First-principles data

amorphous In-Ga-Zn oxide (In:Ga:Zn = 1:1:4), O atom (bonded to 1 In and 2 Ga; 2.99 Å from the defect) at interstitial H (charge -1; as a hydroxyl; nearest metals Ga at 2.5 Å, In at 2.5 Å, In at 2.6 Å, In at 2.7 Å and Zn at 2.8 Å) by LAK on r2SCAN geometries (remark: such values missed their lab check; a learned potential made the glass; it may ionize in a larger cell; metals trap two of the electrons, and in HSE06 such forms are almost never as stable as charge +1; includes a lasting rearrangement of the glass) → ¹⁷O quadrupolar coupling constant C_Q 4.73 MHz
gaseous CH3CH(CH3)CH2CH(CH3)CH3, 10 Pa in 100 Pa of N2 by unimolecular rate theory on ωB97M(2)//PBE0-D3(BJ) (remark: the same calculation in ωB97M-V missed its lab check on main-group rates) → decadic logarithm of the maximum total rate coefficient for single-step unimolecular decomposition in s⁻¹ at 100 °C -30.4, decadic logarithm of the maximum total rate coefficient for single-step unimolecular decomposition in s⁻¹ at 200 °C -19.5, decadic logarithm of the maximum total rate coefficient for single-step unimolecular decomposition in s⁻¹ at 300 °C -12.3, decadic logarithm of the maximum total rate coefficient for single-step unimolecular decomposition in s⁻¹ at 400 °C -7.3, minimum possible temperature for the overall single-step unimolecular decomposition rate to reach 0.01 s⁻¹ 555 °C
an O vacancy with added H near the interface of La-doped HfO2/SiO2 on Si(001), 0.2 Å into the amorphous HfO2 from interface 2, the first interface of SiO2 with HfO2 by HISS (remark: one site in one model; includes a wider rearrangement of the stack; a lower structure may be missing; the passivant doesn't stay bonded at the defect; its depth differs with its charge; not checked against measurements) → passivation reaction energy referenced to molecular H2 (EF at Si mid-gap, negative = exothermic) 0.44 eV
amorphous Ga2O3, Ga atom (bonded to 5 O at 1.82 to 2.19 Å), defect-free, quenched sample 3 by LAK on r2SCAN geometries (remark: such values missed their lab check; a learned potential made the glass; the sign means little, as η is near 1) → C_Q(⁷¹Ga) 21.8 MHz
one Co atom on free-standing monolayer 1T-SnS2 with one S vacancy in the upper face, where it lands from below by r2SCAN+rVV10 → electrons lost by Co according to Bader charge analysis 0.60 e, site-projected moment of Co (Hirshfeld scheme) 1.71 Bohr magnetons, net spin moment 1 Bohr magnetons, shortest Co–S interatomic distance 2.15 Å, shortest Co–Sn interatomic distance 2.58 Å
methylated amorphous SiO2 (a model of SiOCH), with 2.8 Si-CH3 and 1.4 OH per nm², reaction Ru(dmbd)(CO)3 → Ru(dmbd)(CO)2* + CO (Ru(dmbd)(CO)3 = tricarbonyl(2,3-dimethylbutadiene)ruthenium) at a full inhibitor layer of acetic acid (bound by AcOH + OH* → C2H3O2* + H2O; 0.7 per nm²), 1.45 nm² cell by rev-vdW-DF2//r2SCAN+rVV10 (remark: not checked against measurements; one patch of a glass that a learned potential made; the slab may have a lower form) → reaction energy from the separated reactants to the adsorbed products 1.09 eV, energy of the separated products relative to the separated reactants 1.30 eV
adsorbed H2 on Ir(111) by optB88-vdW//rev-vdW-DF2 (remark: the same calculation in rev-vdW-DF2 missed its lab check) → chemisorption or physisorption energy (negative if bound) -0.06 eV
reaction NbCl5(PH3)(g) + e⁻ → NbCl5⁻(g) + PH3(g) by r2SCAN-D4//ωB97X-D3(BJ) (remark: not checked against measurements) → 0 K thermochemical threshold energy -2.43 eV
intermediate in the aqueous cleavage of the In-P bond of In(OH)2(H2O)-PH2 (a cluster model of InP) by water, 1 further explicit water, in pure water, hydrolysis; at this point: with the bond whole and no new group other than water on the metal by ωB97M-V/SMD//B3LYP-D4 → Wiberg bond index of the In–P bond to the leaving group 0.43, IAO atomic charge at the In centre 1.49 e, IAO partial charge of the leaving phosphorus atom 0.19 e
gas-phase reaction Ge(dmamp)2 + NH3 → Ge(NH2)(dmamp) + Hdmamp, dmamp: 1-dimethylamino-2-methyl-2-propoxo by PBE0-D3(BJ) (remark: not checked against measurements; the barrier from the reactants' complex may be much higher) → one-step enthalpic barrier at 298 K, measured from the isolated reactants 79.0 kJ/mol, entropy of activation at 298 K and 1 bar (elementary step, from separated reactants) -141 J/(mol K)
gas-phase reaction Si(NMe2)(OH)3 → Si(NMe2)(OH)2 + OH by a collision-limit estimate on CCSD(T)//PBE0-D3(BJ) (remark: not checked against measurements) → log10 k∞ (s⁻¹), upper bound, 200 °C -44.2, log10 k∞ (s⁻¹), upper bound, 300 °C -33.4, log10 k∞ (s⁻¹), upper bound, 400 °C -25.7
Ga(C4H10O)Cl3(cr) (SMILES code CCOCC for C4H10O), molecular crystal, P21/c symmetry, primitive-cell Z = 4, hypothetical structure with the Al analogue as template by rev-vdW-DF2 (remark: this method missed its lab check on differences between like compounds; probably too high, as the crystal has no thermal expansion or disorder) → Δ_subS at 298 K and 1 bar 201 J/(mol K)
zinc-blende AlAs [F-43m], interstitial Mo, in the growth that favours it most, with chemical potentials relative to the elements of -0.12 eV for Mo by r2SCAN with HSE06 band edges (remark: a lower state may be missing; an unsure finite-size correction; not checked against measurements) → defect formation energy of the +3 charge state for EF at the valence band edge 1.63 eV
GaN (wurtzite), Ca content 4.17% and Ta content 2.08% of cation sites, σ = 0, monodomain, single SQS configuration, Ga45Ca2TaN48 by PBEsol (remark: the same calculation in r2SCAN+rVV10 missed its lab check) → piezoelectric coefficient d33 3.5 pm/V, piezoelectric coefficient d31 -1.7 pm/V, piezoelectric coefficient d15 -3.5 pm/V, substrate-clamped piezoelectric response d33,f along c 2.46 pm/V
bare TiN(100) surface, surface Ti atom (bonded to 5 N, and to O of the adsorbate; 0.1 Å above the adsorbate-free surface's top heavy atom) beside intact adsorbed NO, surface coverage 0.86 nm⁻² by r2SCAN+rVV10 → d_min(Ti–N) 2.14 Å, longest Ti–N bond 2.27 Å, Ti(surface)-O(adsorbate) bond distance 1.95 Å
uncovered Pt(111) substrate, one impact of a neutral 14.3 eV Xe atom, incidence angle 45° from the surface normal, impact parameters 0.44 and 1.89 Å to two top-layer Pt atoms, slab at 0 K, depth measured from the topmost host atom, positive inward by r2SCAN molecular dynamics (remark: one trajectory, not a mean) → projectile kinetic energy at 1.3 fs 14.37 eV, projectile kinetic energy at 16.5 fs 14.40 eV, projectile kinetic energy at 30.6 fs 14.41 eV, projectile kinetic energy at 44.8 fs 14.27 eV, projectile kinetic energy at 59.1 fs 13.51 eV, projectile kinetic energy at 74 fs 11.65 eV